First-principles data

Q: What does rVV10 give for a sheet of calcium thallium iodide (CaTlI3) (P21/m, No. 11) (3-layer slab)?
A: The directional harmonic mean hole mass ⟨1/mh*⟩⁻¹ is 1.377 m_e.

Q: What does r2SCAN+rVV10 give for Ca3SiO4Br2 (P-1, No. 2) (remark: doubtful)?
A: The directional harmonic mean hole mass ⟨1/mh*⟩⁻¹ is 3.621 m_e.